First-principles data

KNbO3/Ag0.5K0.5NbO3 heterostructure on SrTiO3(001) by a dielectric-dependent hybrid+SOC => hole barrier from the first layer into the second layer -0.515 eV, theoretical band gap Eg of the first layer 2.983 eV, theoretical band gap Eg of the second layer 2.588 eV
YInO3/PbHfO3 heterostructure on NdScO3(001) by a dielectric-dependent hybrid+SOC => hole barrier from the first layer into the second layer -0.515 eV, theoretical band gap Eg of the first layer 4.789 eV, theoretical band gap Eg of the second layer 3.099 eV
K0.5Ag0.5NbO3/AgNbO3 on SrTiO3(001) by a dielectric-dependent hybrid+SOC => hole barrier from the first layer into the second layer -0.394 eV, theoretical band gap Eg of the first layer 2.588 eV, theoretical band gap Eg of the second layer 2.178 eV
SrZr0.5Sn0.5O3/PbSnO3 on LaLuO3(001) by a dielectric-dependent hybrid+SOC => hole barrier from the first layer into the second layer -1.021 eV, theoretical band gap Eg of the first layer 6.238 eV, theoretical band gap Eg of the second layer 2.843 eV
PbTi0.5Sn0.5O3/LaGaO3 heterostructure on LaGaO3(001) by a dielectric-dependent hybrid+SOC => hole barrier from the first layer into the second layer 1.009 eV, theoretical band gap Eg of the first layer 3.041 eV, theoretical band gap Eg of the second layer 5.822 eV
ZnO/Mg0.125Cd0.0625Zn0.8125O heterostructure on ZnO(10−10) by HSE06+SOC (remark: this method failed a lab check: barrier for holes) => hole barrier from the first layer into the second layer 0.067 eV
β-Ga1.5Al0.5O3/β-AlGa0.75In0.25O3 heterostructure on β-Ga2O3(−201) by a dielectric-dependent hybrid+SOC (remark: this method failed a lab check: barrier for holes) => hole barrier from the first layer into the second layer 0.024 eV
Al0.75Ga0.25N/Al0.1875Ga0.8125N on GaN(0001) by HSE06+SOC (remark: this method failed a lab check: barrier for holes) => hole barrier from the first layer into the second layer -0.279 eV
Ga0.6875In0.3125P/Ge heterostructure on Ga0.6875In0.3125P(110) by HSE06+SOC => hole barrier from the first layer into the second layer -1.104 eV, theoretical band gap Eg of the first layer 2.149 eV, theoretical band gap Eg of the second layer 0.617 eV
β-Al1.5In0.25Ga0.25O3/β-Ga1.5Al0.5O3 heterostructure on β-Ga1.5Al0.5O3(−201) by a dielectric-dependent hybrid+SOC (remark: this method failed a lab check: barrier for holes) => hole barrier from the first layer into the second layer -0.112 eV
Sn0.09375Ge0.90625/Ga0.5625In0.4375P heterostructure on Ge(110) by HSE06+SOC => hole barrier from the first layer into the second layer 1.202 eV, theoretical band gap Eg of the first layer 0.364 eV, theoretical band gap Eg of the second layer 1.942 eV
Na0.5K0.5NbO3/LaSc0.25Al0.75O3 heterostructure on LSAT(001) by a dielectric-dependent hybrid+SOC => hole barrier from the first layer into the second layer 0.010 eV, theoretical band gap Eg of the first layer 3.191 eV, theoretical band gap Eg of the second layer 5.935 eV
SrSnO3/BaGe0.5Zr0.5O3 heterostructure on GdScO3(001) by a dielectric-dependent hybrid+SOC => hole barrier from the first layer into the second layer -0.333 eV, theoretical band gap Eg of the first layer 4.499 eV, theoretical band gap Eg of the second layer 6.153 eV
PbSnO3/K0.5Ag0.5Ta0.75Nb0.25O3 heterostructure on PbSnO3(001) by a dielectric-dependent hybrid+SOC => hole barrier from the first layer into the second layer 0.297 eV, theoretical band gap Eg of the first layer 3.003 eV, theoretical band gap Eg of the second layer 3.153 eV
PbSn0.25Hf0.75O3/PbHf0.5Zr0.5O3 heterostructure on BaZrO3(001) by a dielectric-dependent hybrid+SOC => hole barrier from the first layer into the second layer -0.129 eV, theoretical band gap Eg of the first layer 3.086 eV, theoretical band gap Eg of the second layer 2.946 eV
β-In0.25Al0.75GaO3/β-Ga1.5Al0.5O3 heterostructure on β-Al0.75Ga1.25O3(001) by a dielectric-dependent hybrid+SOC (remark: this method failed a lab check: barrier for holes) => hole barrier from the first layer into the second layer -0.016 eV